Simulation summary

We ran HSE06 on substitutional P on the O site (P_{O}) in bixbyite In2O3 (space group Ia-3) (net charge +5, off-centre P in the optimised geometry, akin to an interstitial with an adjacent vacancy) (remark: rough, as an atom is too loosely held to be harmonic) and found that its longitudinal spring constant between phosphorus and its nearest oxygen atom among the neighbors of its relaxed and initial positions is 31.1 eV/Å², its k_stretch(P–O) for the 2nd–3rd nearest O neighbouring P or its starting site is 27.8 eV/Å², its longitudinal spring constant between phosphorus and its nearest indium atom among the neighbors of its relaxed and initial positions is 9.2 eV/Å², its spring constant for stretching between phosphorus and the 2nd closest indium atom adjacent to it or to its initial position is 3.7 eV/Å², its P–In bond-stretching force constant (3rd closest In atom among the neighbours of P and of its original site) is 3.7 eV/Å² and its stretching constant k(P–In) for the 4th nearest In among atoms neighboring P or its starting site is 0.7 eV/Å².